First-principles data

According to LAK on r²SCAN geometries, an O atom (bonded to 2 Ga and 2 Zn; 2.77 Å from the defect) at an O vacancy (charge 0; the missing O was bonded to 2 Ga and 1 Zn; nearest metals Ga at 1.6 Å, Ga at 1.9 Å, Zn at 2.6 Å, Ga at 3.0 Å and Ga at 3.1 Å) in In-Ga-Zn oxide (amorphous, 1:2:1 metal atomic ratio) (remark: such values missed their lab check; a learned potential made the glass) has a ¹⁷O quadrupole coupling C_Q (eQV_zz/h) of 1.67 MHz.

According to r²SCAN, a Zn atom (bonded to 4 O; 3.74 Å from the defect) at an O vacancy with one H 2.2 Å away (charge -1; as H on metal; the missing O was bonded to 3 In and 1 Ga; the metals nearest to the vacant site are Ga at 1.6 Å, In at 2.2 Å, In at 2.5 Å, In at 2.5 Å and Ga at 3.4 Å) in In-Ga-Zn oxide (amorphous, 2:1:2 metal atomic ratio) (remark: such values missed their lab check; a learned potential made the glass; it may ionize in a larger cell; metals trap two of the electrons, and in HSE06 such forms are almost never as stable as charge +1) has a nuclear quadrupole coupling constant C_Q of ⁶⁷Zn of 16.2 MHz and a quadrupolar asymmetry parameter η_Q of 0.50.

At the r²SCAN level, the N(i)–B(Ga) complex in gallium mononitride (charge 0, Cs symmetry, local vibrational mode: the 6th highest of 10, mostly of atoms other than the defect's N and B, in a phonon gap) (remark: its lab check passed, but had no case like this) shows a harmonic vibrational frequency shift on substituting ¹⁰B for the defect's ¹¹B of 2.0 cm⁻¹ and a ¹⁴N → ¹⁵N isotope shift of the harmonic frequency for an N atom 1.36 Å from the defect N atom of -4.9 cm⁻¹.

According to rev-vdW-DF2, an ordered monolayer of the amine C6H7N (R-NH2 → RNH2*, R = phenyl) on (111) face of bare gold (3.43 molecules/nm², 1 per cell) (remark: without the herringbone reconstruction) has a mean number of adsorbate–substrate bonds of 1 per molecule and an adsorbate nitrogen to surface gold bond length of 2.52 Å.

At the TASK level, a regular Si atom (as a self-trapping site) near the interface of SiO2 on Si(001) (model 3) (layer: amorphous SiO2, distance from interface 2: 4.1 Å, bonded atoms: 4 O) (remark: one site in one model; shallow levels aren't counted) shows a charge state stable for all Fermi levels in the Si band gap of 0.00 e.

According to r²SCAN, an O atom (bonded to 1 In and 2 Ga; to 2 In and 2 Ga without the defect; 2.68 Å from the defect) at an O vacancy holding one H (charge +1; as H on metal; the missing O was bonded to 2 In and 2 Ga; nearest metals Ga at 1.8 Å, In at 2.2 Å, Ga at 2.3 Å, In at 2.4 Å and Ga at 3.4 Å) in In-Ga-O in the amorphous phase (In:Ga at. ratio 2:1) (remark: not checked against measurements; a learned potential made the glass; the structure isn't a minimum in HSE06; without the cell's charged background, about 0.2 eV higher per unit of positive charge; with the core hole its sign may differ) has an initial-state O 1s core-level binding energy shift relative to the O average in the defect-free film of 0.19 eV and an initial-state chemical shift of the O 1s XPS binding energy from the same atom's defect-free value of 0.17 eV.

At the transition-state theory with Eckart tunneling on ωB97M-V//ωB97X-D3(BJ) level, the gas-phase oxidative addition CuI + CH3OH → CuH(CH3O)I (remark: this method missed its lab check on rates; needs a change of spin, so may be far slower; may be far slower at low pressure; a path in another spin may be far faster) shows a log10(k_∞/cm³ molecule⁻¹ s⁻¹) at 100 °C on the triplet surface of -52.8, a log10(k_∞/cm³ molecule⁻¹ s⁻¹) at 200 °C on the triplet surface of -44.4, a log10(k_∞/cm³ molecule⁻¹ s⁻¹) at 300 °C on the triplet surface of -38.8 and a log10(k_∞/cm³ molecule⁻¹ s⁻¹) at 400 °C on the triplet surface of -34.8.

According to r²SCAN on r²SCAN+rVV10 geometries, reacted acetic acid (split into C2H3O (on O and Pt) and OH (on Pt)) on Pt(111) with a quarter monolayer of O adsorbed at fcc hollows in a (2×2) pattern (areal coverage of 0.94 per square nanometer) (remark: other products may be lower) has a work function after adsorption of 5.28 eV.